DFT results

We ran RPBE//rev-vdW-DF2 on adsorbed HCHO on Ru(0001) bearing 1.3 preadsorbed 1,1,1,5,5,5-hexafluoroacetylacetonate (hfac) groups per nm² (1.59 nm² cell, hfac: hexafluoroacetylacetonate) (remark: the same calculation in rev-vdW-DF2 missed its lab check on clean surfaces) and found that its adsorption energy (negative if bound) is -0.58 eV.

When the B–O complex (B_Si–O_N) in disilicon dinitride oxide (Si₂N₂O) (space group Cmc2₁, orthorhombic) (charge +1, spin 1/2, about C1 symmetry, nucleus: N with 3 Si at 1.70 to 1.75 Å, 2.72 Å from the atom with the most spin) is calculated with DFT-HSE06, the net p spin on the atom (in its PAW sphere) is 0.037 electrons.

We ran HSE06 on r²SCAN geometries on an O atom (bonded to 3 In and 2 Zn at 2.09 to 2.38 Å) in amorphous indium gallium zinc oxide with an atomic ratio of In:Ga:Zn = 2:1:3 (defect-free quenched configuration #6) (remark: such values missed their lab check; a learned potential made the glass) and found that its quadrupole coupling C_Q of ¹⁷O is -2.51 MHz.

We ran r²SCAN+rVV10 on polar orthorhombic (Pca21) ZrO2 with Sc on 3.12% of the cation sites and H on 1.56% of the anion sites (stress-free, one quasi-random Zr31ScO63H cell, single domain, axis 1 the long one and 3 along the polarization as counted from fluorite) (remark: not checked against measurements) and found that its piezoelectric constant d33 is -2.4 pm/V, its piezoelectric constant d31 is -2.3 pm/V, its piezoelectric constant d32 is -3.1 pm/V, its piezoelectric constant d15 is -2.8 pm/V, its piezoelectric constant d24 is 8.0 pm/V and its piezoelectric constant d33,f of a clamped film (along c) is -4.17 pm/V.

When an adsorbed V monomer on clean NiSi(010) (Miller indices referred to the Pnma cell with shortest edge b) is calculated with r²SCAN+rVV10 (remark: this method missed its lab check on metal adatoms; functionals disagree on its spin; the thin slab distorts; the surface is metastable, as it has a lower form; one such structure, met by chance), the adsorption energy from the free atom, once it has entered or rearranged the surface is -5.157 eV.

We ran DFT-HSE06 on the Si–O complex (Si_Hf–Oᵢ) in ordered Hf₀.₅Zr₀.₅O₂ (space group Pc, monoclinic) (polar orthorhombic phase, Hf and Zr in alternate (001) planes, charge -1, spin 1/2, about C1 symmetry, nucleus: Zr with 8 O at 2.13 to 2.45 Å, 2.29 Å from the atom with the most spin) (remark: this charge is never the stable one; the isotropic part is numerically unsure by about 3 MHz; the isotropic part lacks core polarization) and found that its isotropic ⁹¹Zr hyperfine coupling a is 10.4 MHz.

We ran DFT-r2SCAN on an In atom (bonded to 5 O at 2.07 to 2.33 Å) in amorphous In-Ga-Zn oxide (In:Ga:Zn = 1:1:2) (defect-free, quenched sample 7) (remark: such values missed their lab check, which had only other elements; a learned potential made the glass) and found that its quadrupole coupling C_Q of ¹¹⁵In is 146 MHz and its field-gradient asymmetry η is 0.57.

We ran DFT-r2SCAN on the P–P complex (P_Te–P_Te) in zinc-blende cadmium telluride (charge +2, C1 symmetry, local vibrational mode: the 2nd highest of 7 found about its light atoms, mainly a stretch of Cd-P) and found that its share of the mode's kinetic energy (on one of the defect's two P) is 0.83, its share of the mode's kinetic energy (on the other of the defect's two P) is 0.07, its share of the mode's kinetic energy (on a Cd 2.51 Å from the defect's P) is 0.07 and its angle of the motion from a ⟨100⟩ direction (for one of the defect's two P) is 18 degrees.

We ran PBEsol ΔSCF on HSE06 geometries on a Ga atom (bonded to 3 N at 1.86 to 1.87 Å; 2.4 Å from the defect's centre; 6.0 Å into the GaN from the interface at the Ga face (0001) of GaN) at an N vacancy (charge +3; 6.2 Å into the GaN from the interface at the N face (000-1) of GaN) in a stack of pseudomorphic Al0.25Ga0.75N on GaN(0001) (remark: atoms' shifts narrowly missed their lab check; one small model of the interface; the alloy is an ordered stand-in; a final state kept from drawing electrons into an empty level) and found that its core-level Ga 2p binding-energy shift (relative to the same atom without the defect) is 1.70 eV, its initial-state part of the Ga 2p shift (relative to the same atom without the defect) is 1.95 eV and its final-state (screening) part of the Ga 2p shift (relative to the same atom without the defect) is -0.25 eV.

When the homogeneous gas-phase protolytic reaction between WCl₄F₂ and HF producing WCl₃F₃ and HCl is calculated with PW6B95-D3(BJ)//ωB97X-D3(BJ) (remark: the same calculation in ωB97M-V missed its lab check on transition metals' reaction enthalpies), the reaction enthalpy at 298 K is -25.2 kJ/mol.

When the reaction O(surface) + 1/2 S2(g) → S(surface) + 1/2 O2(g) on initially bare α-Al2O3(0001), after replacing 10.2 O per nm² by S (1.37 nm² surface cell) is calculated with r²SCAN+rVV10 (remark: not checked against measurements; a rebuilt layer, which a real surface needn't reach), the mean reaction energy (from zero up to this coverage) is 2.50 eV.

We ran DFT-r2SCAN on a Ga atom (neighbours O at 1.88, 1.95 and 1.98 Å; nearest metal Ga at 3.16 Å; 1.7 Å from the defect) with the most spin in its sphere at an O vacancy holding one H (charge 0; as H on metal; the missing O was bonded to 3 Ga; nearest metals Ga at 1.7 Å, Ga at 2.5 Å, Ga at 2.7 Å, Ga at 3.2 Å and Ga at 3.7 Å) in non-crystalline Ga₂O₃ (remark: not checked against measurements; a learned potential made the glass; this method's Ga and In couplings were 30 to 70% too small in two measured radicals; the isotropic part lacks core polarization; this form is never the stable one in HSE06) and found that its isotropic ⁶⁹Ga hyperfine coupling is 4853 MHz, its principal ⁶⁹Ga hyperfine value (smallest in size) is 4777 MHz, its principal ⁶⁹Ga hyperfine value (middle in size) is 4778 MHz and its principal ⁶⁹Ga hyperfine value (largest in size) is 5005 MHz.

We ran RPBE on r²SCAN geometries on Mo incorporated on the Ta sublattice (Mo_Ta) in tantalum nitride (TaN) (space group P6̄2m, hexagonal) (most favorable crystallographically distinct site) (remark: not checked against measurements; may not be converged with the cell's size) and found that its solution energy (against bulk Mo and bulk Ta) is 1.61 eV.

We ran DFT-HSE06 on Co on Ti's site in anatase TiO2 (space group I41/amd) (net spin 3 μB at charge +2 and 2 μB at charge +1, in a metastable form at charge +2) (remark: the same atoms are lower as another defect; the host also self-traps holes; from an extrapolated curve; such barriers missed their lab check, and real ones can be far lower) and found that its classical capture barrier from the configuration-coordinate curves (hole capture at charge +1) is 0.04 eV and its Marcus capture barrier (hole capture at charge +1) is 0.04 eV.

When Lu-doped polar orthorhombic ZrO₂ (Pca2₁) with Lu on 6.25% of cation sites and charge-compensating vacancies on 1.56% of O sites (-2% biaxially strained (111) film, disorder represented by a single Zr₃₀Lu₂O₆₃ SQS, concerted polarization flip along the tetragonal pathway) is calculated with r²SCAN+rVV10 (remark: not checked against measurements), the energy of the reversed state relative to the start, with the dopants left in place is 8.5 meV per formula unit, the spontaneous polarization (half the charge switched along c) is 51.7 μC/cm² and the spontaneous polarization (normal to the film) is 30.8 μC/cm².

We ran harmonic transition-state theory on rev-vdW-DF2 on the reaction HCOOH* → HCO* + OH* on Ir(111) precovered with 3.1 acac per nm² (1.61 nm² cell, acac: acetylacetonate) (remark: this method missed its lab check on clean surfaces' barriers; the layer has a lower arrangement that the search missed; counts from the reactant's rearranged layer; the top may be too high, as its layer is in a higher form than the reactant's; the search may have missed a lower arrangement of the layer; any barrier to entering the layer is left out) and found that its log10 of the reaction probability per collision from the gas (300 °C, if the layer doesn't block it) is -7.3.